| Formula | System | Method | Remark | ΔE of dissociation at 0 K [eV] |
|---|---|---|---|---|
| gas-phase dissociation Rh(MeCp)(C4H6)⁺ → Rh(MeCp) + 1,3-C4H6⁺ | ligand: butadiene | ωB97M-V//ωB97X-D3(BJ) | not checked against measurements | 5.22 |
| gas-phase dissociation AsF5⁺ (in loosely held pieces) → AsF4⁺ + F | - | ωB97M-V//ωB97X-D3(BJ) | not checked against measurements | 0.15 |
| unimolecular decomposition C₂F₅I⁻ → F + CF₃CFI⁻ in vacuum | parent molecule: pentafluoroiodoethane | ωB97M-V//ωB97X-D3(BJ) | not checked against measurements | 4.01 |
| gas-phase dissociation In(OiPr)⁺ → In + OiPr⁺ (rearranged) | - | ωB97M-V//ωB97X-D3(BJ) | not checked against measurements | 0.82 |